Computed values

We ran r2SCAN+U on the (001) surface plane of CoCs2O3 (space group Cmce) (terminated by CsO over CsO and Co) and found that its outer atoms move out from slab middle (O) is -0.06 Å and its outer atoms move out from slab middle (Cs) is -0.07 Å. When the (100) surface plane of silver orthosilicate (space group P42/n) (terminated by Ag (out of AgO) over O (out of AgO), Ag, O, Si, O, Ag, AgO, AgO and Ag) is calculated with r²SCAN, the outer atoms move out from slab middle (Ag) is -0.80 Å. We ran r2SCAN+rVV10 on the (001) surface plane of Ba6BiSe4 (space group Cmcm) (terminated by a half layer of BaBi over Ba) and found that its outer atoms move out from slab middle (Ba) is 0.07 Å and its outer atoms move out from slab middle (Bi) is -0.65 Å. We ran r²SCAN on the (100) surface plane of Al2IrLaPt (space group P4/nmm) (terminated by Al2IrLaPt over Al2IrLaPt) and found that its outer atoms move out from slab middle (La) is 0.00 Å, its outer atoms move out from slab middle (Ir) is -0.19 Å and its outer atoms move out from slab middle (Pt) is -0.12 Å. We ran r²SCAN on the (100) surface of KBaAsO4 (space group Pnma) (ending in K over O, 2 O, As and BaO) and found that its outer atoms move out from slab middle (K) is 0.34 Å. We ran r2SCAN+U on the (11-1) surface plane of monoclinic cerium orthoniobate (terminated by O over Ce) and found that its outer atoms move out from slab middle (O) is 0.06 Å. When the (10-1) surface plane of Se6Sr5Y (space group C2/m) (terminated by Se over Sr5YSe4) is calculated with r2SCAN+rVV10, the outer atoms move out from slab middle (Se) is 0.02 Å. When the (111) surface plane of strontium boride (space group Pm-3m) (terminated by 3 B over Sr) is calculated with r²SCAN, the outer atoms move out from slab middle (B) is -0.21 Å. We ran r2SCAN+rVV10 on the (001) surface of Ge4Te3Se (space group P2/c) (ending in 2 Ge over Te3Se) and found that its outer atoms move out from slab middle (Ge) is -0.28 Å. When the (20-1) surface plane of FeNi3 (space group C2/m) (terminated by a half layer of Fe over Ni) is calculated with r²SCAN, the outer atoms move out from slab middle (Fe) is -0.12 Å. We ran r²SCAN on the (110) surface plane of Al4Ir5Mn (space group P4/mmm) (terminated by Al4Ir5Mn over Al4Ir5Mn) and found that its outer atoms move out from slab middle (Mn) is 0.15 Å, its outer atoms move out from slab middle (Al) is 0.09 Å and its outer atoms move out from slab middle (Ir) is -0.12 Å. When the (010) surface plane of divanadium trisulfide (space group P-1) (terminated by a half layer of VS2 over a half layer of VS2 and V2S2) is calculated with r²SCAN, the outer atoms move out from slab middle (V) is -0.52 Å. When the (010) surface plane of magnesium diselenite (space group Pbcn) (terminated by Mg over 3 O, 2 Se, 2 O, 2 O, 2 Se, 3 O, Mg and Mg) is calculated with r²SCAN, the outer atoms move out from slab middle (Mg) is -0.28 Å. We ran r²SCAN on the (103) surface plane of CeCo2Si2 (space group I4/mmm) (terminated by Co over Si) and found that its outer atoms move out from slab middle (Co) is -0.27 Å. We ran r²SCAN on the (110) surface plane of thulium mononitride (space group Fm-3m) (terminated by a half layer of TmN over TmN) and found that its outer atoms move out from slab middle (Tm) is -0.20 Å and its outer atoms move out from slab middle (N) is -0.23 Å. We ran r2SCAN+U on the (0001) surface of SrNi(SeO4)2 (space group R-3) (ending in half a plane of Sr over O) and found that its outer atoms move out from slab middle (Sr) is -0.51 Å. We ran r²SCAN on the (010) surface plane of Ge2IrY2 (space group C2/m) (terminated by Ge2IrY2 over Ge2IrY2) and found that its outer atoms move out from slab middle (Ir) is -0.13 Å. When the (110) surface plane of L21 AlCo2Mn (terminated by AlCo2Mn over AlCo2Mn) is calculated with r²SCAN, the outer atoms move out from slab middle (Co) is 0.07 Å, the outer atoms move out from slab middle (Mn) is -0.05 Å and the outer atoms move out from slab middle (Al) is -0.06 Å. When the (101) surface plane of CaInRh (space group Pnma) (terminated by CaRh over Ca) is calculated with r²SCAN, the outer atoms move out from slab middle (Rh) is -0.19 Å and the outer atoms move out from slab middle (Ca) is 0.01 Å. We ran r2SCAN+rVV10 on the (0001) surface of Bi3Te4 (space group R-3m) (ending in Te over Bi) and found that its outer atoms move out from slab middle (Te) is 0.03 Å. When the (100) surface plane of Al4Tb (space group Imma) (terminated by Al4Tb over Al4Tb) is calculated with r²SCAN, the outer atoms move out from slab middle (Tb) is -0.04 Å. When the (011) surface plane of AgBaSSe2Y (space group Cmcm) (terminated by Ag over Se) is calculated with r2SCAN+rVV10, the outer atoms move out from slab middle (Ag) is -0.18 Å. We ran r²SCAN on the (010) surface plane of AlCuSSe (space group Cc) (terminated by Cu over AlSeS) and found that its outer atoms move out from slab middle (Cu) is -0.64 Å. When the (001) surface plane of NdO4Pd2 (space group I41/a) (terminated by a half layer of Pd over 2 O) is calculated with r²SCAN, the outer atoms move out from slab middle (Pd) is -0.66 Å.